First-principles data

Pd, (111)-oriented surface, 9.0-Å-thick slab / WC (remark: doubtful: it includes the strain energy of another functional's geometry) / surface energy γ 1.68 J/m2; vs measured: Pd (fcc, Fm-3m): mean surface energy = 2.1 J/m²
ordered Ga₀.₅Al₀.₅P (P3m1), (11-20)-oriented surface, 9.6-Å-thick slab / PBE+D3(BJ) (remark: doubtful: it includes the strain energy of another functional's geometry) / surface energy γ 1.01 J/m2
Pt3Al (Pm-3m), (111) surface, 8.9 Å film / MEAM (force field) / surface energy γ 1.77 J/m2
α-Ti (P63/mmc), (0001) surface, 6.8 Å film / CHGNet 0.3.0 (machine-learned potential) / surface energy γ 0.64 J/m2; vs measured: Ti (P63/mmc): mean surface energy = 1.7 J/m²